{"formula": "interstitial C at the Si-terminated CoSi2(111)–Ta-terminated WC-type TaN(0001) coincidence boundary", "case": "one solute atom per 0.86 nm², matched at 7:12 surface cells, rotated by 10.9°, TaN strained by -2.2% and -2.2%", "xc": "r2SCAN", "remark": "this method missed its lab check; an idealized interface, with no sites tried inside the TaN; it's nearly two separate defects in one place; the conductor would break within itself first", "ΔW_sep per solute atom (Rice-Wang), solute on the CoSi2 fracture surface, negative for embrittlement [eV]": 0.75, "change in work of separation per unit area, solute on the CoSi2 fracture surface [J/m2]": 0.14}
{"formula": "Ta substituting for Al at the Σ9 (221)[1-10] symmetric tilt grain boundary in CsCl-type NiAl", "case": "one solute atom per 0.74 nm²", "xc": "RPBE", "remark": "not checked against measurements; the cut leaves faces that lie above the crystal's plain ones", "free-surface minus interface segregation energy per solute atom (Rice-Wang, negative = embrittling), with the most stable site on either fracture surface [eV]": 0.10}
{"formula": "manganese on the scandium sublattice at the (113)[1-10] symmetric tilt CSL boundary (Σ = 11) in the L1_2 phase of Al3Sc", "case": "one solute atom per 1.11 nm²", "xc": "RPBE", "remark": "not checked against measurements", "free-surface minus interface segregation energy per solute atom (Rice-Wang, negative = embrittling), with the most stable site on either fracture surface [eV]": 0.02}
{"formula": "Nb at the Σ7 (0001) twist grain boundary in hcp Ru", "case": "one solute atom per 1.33 nm²", "xc": "r2SCAN", "remark": "only its sign was checked against measurements", "free-surface minus interface segregation energy per solute atom (Rice-Wang, negative = embrittling), with the most stable site on either fracture surface [eV]": -0.18, "ΔW_sep (solute at its lowest-energy fracture-surface site) [J/m2]": -0.02}
{"formula": "Ti substituting for Al at the coincidence interface of Al3Sc(111) with N-terminated TiN(111)", "case": "one solute atom per 0.87 nm², matched at 1:4 surface cells, rotated by 0°, TiN strained by -3.4% and -3.4%", "xc": "r2SCAN", "remark": "this method missed its lab check; an idealized interface, with no sites tried inside the TiN; the conductor would break within itself first", "ΔW_sep per solute atom (Rice-Wang), solute on the TiN fracture surface, negative for embrittlement [eV]": -2.31, "change in work of separation per unit area, solute on the TiN fracture surface [J/m2]": -0.43}
{"formula": "Ru substituting for Ti at the coincidence interface of C54 TiSi2(001) with two sheets of graphene", "case": "one solute atom per 0.59 nm², matched at 1:4 surface cells, rotated by 0.1°, graphene strained by -2.8% and -3.4%, with a the shortest axis and c the longest", "xc": "r2SCAN+rVV10", "remark": "the same calculation in r2SCAN missed its lab check; an idealized interface, with no sites tried inside the graphene; the fracture surfaces are metastable", "ΔW_sep per solute atom (Rice-Wang), solute on the TiSi2 fracture surface, negative for embrittlement [eV]": -0.17, "change in work of separation per unit area, solute on the TiSi2 fracture surface [J/m2]": -0.05}
{"formula": "molybdenum at the coincidence-lattice interface between the (111) face of Rh and the (001) face of TiN", "case": "one solute atom per 1.00 nm², matched at 16:11 surface cells, rotated by 4.3°, TiN strained by 2.4% and -0.8%", "xc": "RPBE", "remark": "the same calculation in r2SCAN missed its lab check; an idealized interface, with no sites tried inside the TiN", "ΔW_sep per solute atom (Rice-Wang), solute on the TiN fracture surface, negative for embrittlement [eV]": 5.12}
{"formula": "Se at the Σ9 (114)[1-10] symmetric tilt grain boundary in bcc Mo", "case": "one solute atom per 0.84 nm²", "xc": "PBEsol", "remark": "only its sign in r2SCAN was checked against measurements", "change in Griffith work of interfacial separation per solute atom (Rice-Wang, negative if embrittling), solute kept at the site where cleavage finds it [eV]": -2.39}
{"formula": "Ni at the Σ9 (114)[1-10] symmetric tilt grain boundary in fcc Rh", "case": "one solute atom per 1.23 nm²", "xc": "r2SCAN", "remark": "only its sign was checked against measurements; the host has moments that may be an artifact; the fracture surfaces are metastable", "free-surface minus interface segregation energy per solute atom (Rice-Wang, negative = embrittling), with the most stable site on either fracture surface [eV]": -0.13, "ΔW_sep (solute at its lowest-energy fracture-surface site) [J/m2]": -0.02}
{"formula": "Mo at the coherent Ir(111)/Ru(0001) interface", "case": "one solute atom per 0.77 nm², matched at 1:1 surface cells, rotated by 0°, Ru strained by 0.5% and 0.5%", "xc": "r2SCAN", "remark": "this method missed its lab check; an idealized interface, with no sites tried inside the Ru; the conductor would break within itself first", "Rice-Wang ΔW_sep per solute, solute retained on the cleaved Ir surface (< 0 embrittling) [eV]": -0.50, "change in ideal work of separation per area, solute remaining on the Ir surface [J/m2]": -0.10}
{"formula": "tungsten at the coincidence-lattice interface between the (111) face of Ir and the (001) face of TiN", "case": "one solute atom per 1.02 nm², matched at 16:11 surface cells, rotated by 4.3°, TiN strained by 3.6% and 0.3%", "xc": "RPBE", "remark": "the same calculation in r2SCAN missed its lab check; an idealized interface, with no sites tried inside the TiN", "Rice-Wang ΔW_sep per solute, solute retained on the cleaved Ir surface (< 0 embrittling) [eV]": -0.15}
{"formula": "Au solute at a Σ17 [001](410) symmetric tilt GB in fcc Cu", "case": "one solute atom per 0.79 nm²", "xc": "PBEsol", "remark": "only its sign in r2SCAN was checked against measurements", "change in Griffith work of interfacial separation per solute atom (Rice-Wang, negative if embrittling), solute kept at the site where cleavage finds it [eV]": 0.21}
{"formula": "interfacial Zr at coincident Ru(0001)/3C-SiC(111) (Si-terminated)", "case": "one solute atom per 0.76 nm², matched at 4:3 surface cells, rotated by 30°, SiC strained by 1.4% and 1.4%", "xc": "r2SCAN", "remark": "this method missed its lab check; an idealized interface, with no sites tried inside the SiC; a lower, rearranged form on a fracture surface isn't counted", "Rice-Wang ΔW_sep per solute, solute retained on the cleaved Ru surface (< 0 embrittling) [eV]": 0.25, "change in ideal work of separation per area, solute remaining on the Ru surface [J/m2]": 0.05}
{"formula": "Ta(Cu) Σ3 (112)/[1-10] symmetric tilt grain boundary, bcc Ta host with Cu at the boundary", "case": "one solute atom per 0.80 nm²", "xc": "r2SCAN", "remark": "only its sign was checked against measurements; the host has moments that may be an artifact", "free-surface minus interface segregation energy per solute atom (Rice-Wang, negative = embrittling), with the most stable site on either fracture surface [eV]": -1.32, "ΔW_sep (solute at its lowest-energy fracture-surface site) [J/m2]": -0.26}
{"formula": "Al3Sc(111)/WC-type TaN(0001) CSL heterointerface (N-terminated TaN) with interstitial B", "case": "one solute atom per 0.87 nm², matched at 1:4 surface cells, rotated by 0°, TaN strained by -1.6% and -1.6%", "xc": "RPBE", "remark": "the same calculation in r2SCAN missed its lab check; an idealized interface, with no sites tried inside the TaN; the conductor would break within itself first; the fracture surfaces are metastable", "ΔW_sep per solute atom (Rice-Wang), solute on the Al3Sc fracture surface, negative for embrittlement [eV]": -0.79}
{"formula": "Ru at the bcc W Σ5 (210)[001] symmetric tilt GB", "case": "one solute atom per 0.90 nm²", "xc": "RPBE", "remark": "only its sign in r2SCAN was checked against measurements", "free-surface minus interface segregation energy per solute atom (Rice-Wang, negative = embrittling), with the most stable site on either fracture surface [eV]": -0.38}
{"formula": "Cu substituting for Si at the coincidence interface of tetragonal MoSi2(110) with Ta-terminated WC-type TaN(0001)", "case": "one solute atom per 0.71 nm², matched at 4:9 surface cells, rotated by 0.1°, TaN strained by 2.8% and 2.5%", "xc": "PBEsol", "remark": "the same calculation in r2SCAN missed its lab check; an idealized interface, with no sites tried inside the TaN; the conductor would break within itself first", "ΔW_sep per solute atom (Rice-Wang), solute on the MoSi2 fracture surface, negative for embrittlement [eV]": 0.16}
{"formula": "P substituting for Si at the coincidence interface of Pnma NiSi(010) with Ta-terminated WC-type TaN(0001)", "case": "one solute atom per 1.42 nm², matched at 5:19 surface cells, rotated by 7.4°, TaN strained by 3.5% and -3%", "xc": "RPBE", "remark": "the same calculation in r2SCAN missed its lab check; an idealized interface, with no sites tried inside the TaN; the conductor would break within itself first", "ΔW_sep per solute atom (Rice-Wang), solute on the TaN fracture surface, negative for embrittlement [eV]": -0.94}
{"formula": "interstitial boron at the (011) twin boundary in NiSi (MnP structure type)", "case": "one solute atom per 0.66 nm²", "xc": "r2SCAN", "remark": "not checked against measurements", "change in Griffith work of interfacial separation per solute atom (Rice-Wang, negative if embrittling), solute kept at the site where cleavage finds it [eV]": -0.94, "segregation-induced change in ideal work of fracture per unit area, solute staying at its as-cleaved site [J/m2]": -0.23, "ΔE_seg,FS of an interstitial solute from bulk NiSi, no solute repositioning after cleavage (negative if bound) [eV]": -1.44}
{"formula": "Co-segregated Cu(111)/Ti(0001) coincidence interface", "case": "one solute atom per 0.66 nm², matched at 4:3 surface cells, rotated by 30°, Ti strained by -0.6% and -0.6%", "xc": "PBEsol", "remark": "the same calculation in r2SCAN missed its lab check; an idealized interface, with no sites tried inside the Ti; the conductor would break within itself first", "Rice-Wang ΔW_sep per solute, solute retained on the cleaved Ti surface (< 0 embrittling) [eV]": -0.41}
{"formula": "interstitial N at the coincidence interface of B20 CoSi(001) with two sheets of graphene", "case": "one solute atom per 0.77 nm², matched at 4:15 surface cells, rotated by 15°, graphene strained by 0.8% and -3%", "xc": "r2SCAN+rVV10", "remark": "the same calculation in r2SCAN missed its lab check; an idealized interface, with no sites tried inside the graphene; r2SCAN probably overstates its magnetism; may not be fully relaxed; the host has moments that may be an artifact; the interface was relaxed in a higher electronic state", "ΔW_sep per solute atom (Rice-Wang), solute on the CoSi fracture surface, negative for embrittlement [eV]": -0.12, "change in work of separation per unit area, solute on the CoSi fracture surface [J/m2]": -0.03}
{"formula": "fcc Ir Σ9 (114)[1-10] symmetrical tilt grain boundary with Sn impurity", "case": "one solute atom per 1.25 nm²", "xc": "PBEsol", "remark": "only its sign in r2SCAN was checked against measurements; the parted cell's thin grains changed as it relaxed", "change in Griffith work of interfacial separation per solute atom (Rice-Wang, negative if embrittling), solute kept at the site where cleavage finds it [eV]": -1.42}
{"formula": "Pt at the coincidence interface of Mo(110) with β-Si3N4(0001)", "case": "one solute atom per 1.05 nm², matched at 15:2 surface cells, rotated by 19.5°, Si3N4 strained by 3.6% and 1.5%", "xc": "PBEsol", "remark": "the same calculation in r2SCAN missed its lab check; an idealized interface, with no sites tried inside the Si3N4; the fracture surfaces are metastable", "Rice-Wang ΔW_sep per solute, solute retained on the cleaved Mo surface (< 0 embrittling) [eV]": 0.57}
{"formula": "Sb substituting for Si at the coincidence interface of C54 TiSi2(001) with Ti-terminated TiN(111)", "case": "one solute atom per 1.38 nm², matched at 7:19 surface cells, rotated by 4.2°, TiN strained by -3.1% and -3.6%, with a the shortest axis and c the longest", "xc": "PBEsol", "remark": "the same calculation in r2SCAN missed its lab check; an idealized interface, with no sites tried inside the TiN; the host has moments that may be an artifact; the interface was relaxed in a higher electronic state; the conductor would break within itself first", "ΔW_sep per solute atom (Rice-Wang), solute on the TiSi2 fracture surface, negative for embrittlement [eV]": -0.84}
{"formula": "substitutional C on a Si site at the C54 TiSi2(001)/Si-terminated 3C-SiC(111) coincidence interface", "case": "one solute atom per 0.59 nm², matched at 3:7 surface cells, rotated by 10.7°, SiC strained by 1.6% and 1%, with a the shortest axis and c the longest", "xc": "r2SCAN", "remark": "this method missed its lab check; an idealized interface, with no sites tried inside the SiC; includes a transfer of charge that parted faces wouldn't have", "ΔW_sep per solute atom (Rice-Wang), solute on the SiC fracture surface, negative for embrittlement [eV]": 1.36, "change in work of separation per unit area, solute on the SiC fracture surface [J/m2]": 0.37}
{"formula": "Mo(110)/bcc-Ta(110) (coincidence interface, interfacial solute: Ru)", "case": "one solute atom per 0.63 nm², matched at 9:8 surface cells, rotated by 19.5°, Ta strained by 1.1% and 1.1%", "xc": "r2SCAN", "remark": "this method missed its lab check; an idealized interface, with no sites tried inside the Ta; an atom of the conductor has entered the other material", "Rice-Wang ΔW_sep per solute, solute retained on the cleaved Ta surface (< 0 embrittling) [eV]": -0.70, "change in ideal work of separation per area, solute remaining on the Ta surface [J/m2]": -0.18}
{"formula": "Al replacing Co at the coincident-site interface formed by Si-terminated CoSi2(111) and Ru(0001)", "case": "one solute atom per 0.86 nm², matched at 7:13 surface cells, rotated by 5.2°, Ru strained by 2% and 2%", "xc": "RPBE", "remark": "the same calculation in r2SCAN missed its lab check; an idealized interface, with no sites tried inside the Ru; the conductor would break within itself first", "Rice-Wang ΔW_sep per solute, solute retained on the cleaved Ru surface (< 0 embrittling) [eV]": 0.48}
{"formula": "niobium at the coincidence-lattice interface of rhodium (111) with the oxygen-terminated (0001) face of α-quartz SiO2", "case": "one solute atom per 0.81 nm², matched at 13:4 surface cells, rotated by 13.9°, SiO2 strained by -1.5% and -1.5%", "xc": "r2SCAN", "remark": "this method missed its lab check; an idealized interface, with no sites tried inside the SiO2; may depend strongly on the coverage; the host has moments that may be an artifact; the fracture surfaces are metastable; the bare oxygen-rich face may have a lower form", "Rice-Wang ΔW_sep per solute, solute retained on the cleaved Rh surface (< 0 embrittling) [eV]": 2.24, "change in ideal work of separation per area, solute remaining on the Rh surface [J/m2]": 0.44}
{"formula": "F interstitial at the B20-CoSi(001)/Ru(0001) CSL interface", "case": "one solute atom per 0.96 nm², matched at 5:15 surface cells, rotated by 11.6°, Ru strained by 2.5% and -1.4%", "xc": "PBEsol", "remark": "the same calculation in r2SCAN missed its lab check; an idealized interface, with no sites tried inside the Ru; the interface was relaxed in a higher electronic state; the conductor would break within itself first", "ΔW_sep per solute atom (Rice-Wang), solute on the CoSi fracture surface, negative for embrittlement [eV]": -4.22}
{"formula": "Al-site Co at the commensurate RuAl(110)/3C-SiC(111) heterointerface, Si-terminated on the SiC side", "case": "one solute atom per 1.64 nm², matched at 13:20 surface cells, rotated by 16.1°, SiC strained by 0.8% and -1.3%", "xc": "r2SCAN", "remark": "this method missed its lab check; an idealized interface, with no sites tried inside the SiC", "ΔW_sep per solute atom (Rice-Wang), solute on the RuAl fracture surface, negative for embrittlement [eV]": 0.54, "change in work of separation per unit area, solute on the RuAl fracture surface [J/m2]": 0.05}
{"formula": "interstitial F at the coincidence interface of Al-terminated θ-CuAl2(001) with Ti(0001)", "case": "one solute atom per 1.08 nm², matched at 3:15 surface cells, rotated by 15°, Ti strained by 0.1% and -3.6%", "xc": "r2SCAN", "remark": "this method missed its lab check; an idealized interface, with no sites tried inside the Ti; the partner has distorted; may depend strongly on the coverage; the host has moments that may be an artifact; the interface was relaxed in a higher electronic state; the conductor would break within itself first; the fracture surfaces are metastable", "Rice-Wang ΔW_sep per solute, solute retained on the cleaved Ti surface (< 0 embrittling) [eV]": -2.00, "change in ideal work of separation per area, solute remaining on the Ti surface [J/m2]": -0.30}
{"formula": "interfacial Ru in the Rh(111)/bcc-Ta(110) coincidence-lattice supercell", "case": "one solute atom per 0.75 nm², matched at 6:5 surface cells, rotated by 19.5°, Ta strained by -0.4% and -2.4%", "xc": "PBEsol", "remark": "the same calculation in r2SCAN missed its lab check; an idealized interface, with no sites tried inside the Ta; the conductor would break within itself first", "Rice-Wang ΔW_sep per solute, solute retained on the cleaved Rh surface (< 0 embrittling) [eV]": -0.15}